First-principles data

interstitial F atom in a stack of amorphous HfO2 between two W(110) electrodes, with 6.2 excess O atoms per nm², 2.2 Å from the outermost atomic plane of the electrode at interface 1, 8.8×10¹³ cm⁻²
functional: PBEsol
remark: one site in one model
number of Bader electrons that the electrode gains from the defect: -0.48
Bader charge of the F atom: -0.75 e

N_O in orthorhombic Hf0.5Zr0.5O2 between TiN(111) electrodes with 5.6 extra O per nm², 1.5 Å from the terminating plane of the electrode at interface 1, local bonding 2 Hf + 3 Ti, density per area 6.3×10¹³ cm⁻²
functional: PBEsol
remark: one site in one model
number of Bader electrons that the electrode gains from the defect: -0.34
Bader charge of the N atom: -1.73 e

Al_Hf in the TiN(001)/m-HfO2(010)/TiN(001) stack with 3.7 excess O per nm², distance to the outermost electrode plane 3.3 Å, interface 1, in HfO2 (monoclinic), coordination 6 O, sheet density 9.4×10¹³ cm⁻²
functional: HSE06
remark: one site in one model
number of Bader electrons that the electrode gains from the defect: -0.40
Bader charge of the Al atom: 2.58 e

Cl on O's site in a stack of monoclinic ZrO2(010) between TiN(001) electrodes with 5.5 more O per nm², 2.1 Å from the electrode's outer plane at interface 1, at a site bonded to 1 Ti + 2 Zr, 9.2×10¹³ per cm²
functional: HSE06
remark: one site in one model
number of Bader electrons that the electrode gains from the defect: 0.40
Bader charge of the Cl atom: -0.69 e

substitutional N_O in the a-Al2O3-based stack between Mo(110) electrodes, O excess 6.2 nm⁻², 1.0 Å from the terminating plane of the electrode at interface 1, local bonding 1 Al + 3 Mo, density per area 8.9×10¹³ cm⁻²
functional: HSE06
remark: one site in one model; the defect moves or rebonds away from this site
number of Bader electrons that the electrode gains from the defect: -0.17
Bader charge of the N atom: -1.63 e